Calculated properties

| formula | symmetry | system | method | remark | result |
|---|---|---|---|---|---|
| CuGeF₆ | P1̄, #2 | neutral Cu_Ge, 32-atom cell, from the pure elements | r2SCAN meta-GGA | doubtful | formation enthalpy 5.88 eV |
| Y₁₀In₃Te₃ | P6̄2m, #189 | neutral V_Te, 32-atom cell, from the pure elements | PET-OMAD-S (machine-learned potential) | - | formation enthalpy 4.14 eV |
| Ag₇Al | P4/mmm, #123 | Zn_Al, 1 in 4 | PET-OMat-S (machine-learned potential) | - | substitution energy 0.09 eV |
| Na5BrI4 | I4/mmm | - | PET-MAD-S 1.6 (machine-learned potential) | - | modulus of rigidity (Hill average) 12.01 GPa; Young's modulus E in the Hill approximation 29.66 GPa; second-order elastic constant C11 33.94 GPa; second-order elastic constant C12 13.19 GPa; second-order elastic constant C13 8.43 GPa; second-order elastic constant C33 39.59 GPa |